DFT results

* (100) BrFPb surface (space group P4/nmm, no. 129), 8.3 Å film: PBEsol surface energy γ 0.24 J/m2
* (110) Al2CoNi surface (space group P4/mmm, no. 123), 8.0 Å film: PET-OMat-S (machine-learned potential) surface energy γ 1.76 J/m2
* InGa2Al2As5 (space group Cm), (010) surface, 4.1 Å film: PBE surface energy γ 0.47 J/m2
* (111) Au surface (space group Im-3m, no. 229), 5.6 Å film: PET-MAD-S 1.6 (machine-learned potential) surface energy γ 0.69 J/m2 [measured: Au (Fm-3m): mean surface energy 1.41 J/m² (near melting point)]
* (11-20) Al2NP surface (space group P3m1, no. 156), 8.7 Å film: PBE surface energy γ 0.28 J/m2
* epsilon-Ag3Sn (space group Pmmn), (100) surface, 7.2 Å film: PET-OMat-S (machine-learned potential) surface energy γ 0.55 J/m2
* Pt2GeSi (space group Pmn21), (100) surface, 5.5 Å film: optB88-vdW (remark: doubtful: it includes the strain energy of another functional's geometry) surface energy γ 1.40 J/m2
* (001) rock-salt CHf surface (space group Fm-3m, no. 225), 9.3 Å film: PET-MAD-S 1.6 (machine-learned potential) surface energy γ 1.82 J/m2 [measured: CHf (phase not stated): mean surface energy 1.825 J/m² (1773 K, multiphase equilibrium)]